r2SCAN+rVV10 gives the (0001) MgAl2Se4 surface in P-3m1, no. 164 a valence band maximum below the vacuum level of 5.20 eV.
r2SCAN+U predicts that the (001) Mn2MoF7 surface in P2_1, no. 4 has a valence band maximum below the vacuum level of 6.71 eV.
r2SCAN gives the (100) BeV2O6 surface in P4_32_12, no. 96 a valence band maximum below the vacuum level of 8.84 eV.
r2SCAN+D4 gives the (100) As2Se3 surface in C2/m, no. 12 a valence band maximum below the vacuum level of 5.26 eV.
r2SCAN predicts that the (101) Cs2LaF5 surface in Pnma, no. 62 has a valence band maximum below the vacuum level of 7.02 eV.
r2SCAN gives the (100) W2PoO8 surface in Fd-3m, no. 227 a valence band maximum below the vacuum level of 7.93 eV.
r2SCAN predicts that the (100) KBa4B3N6 surface in Im-3m, no. 229 has a valence band maximum below the vacuum level of 1.64 eV.
r2SCAN+rVV10 predicts that the (210) surface of CaAgBi in Pnma has a valence band maximum below the vacuum level of 4.20 eV.